DFT results

1. low-density amorphous InGaZnO₄ (4.75 g/cm³), H that isn't a hydroxyl's at an O vacancy holding one H (charge 0; with one electron trapped on metals): r2SCAN meta-GGA (remark: not checked against measurements; a learned potential made the glass; such forms are almost never the stable ones; some sites may ionize in a larger cell) average isotropic ¹H hyperfine coupling constant over 12 sites 30 MHz, ¹H hyperfine Fermi contact term (minimum over 12 sites) 3 MHz, highest ¹H isotropic hyperfine coupling A_iso among 12 sites 114 MHz, 1σ spread in A_iso(¹H) across 12 sites 38 MHz, isotropic ¹H hyperfine coupling (mean over the 4 sites where it's bonded to 1 Ga and 1 Zn) 11 MHz, isotropic ¹H hyperfine coupling (mean over the 4 sites where it's bonded to 1 In and 1 Ga) 34 MHz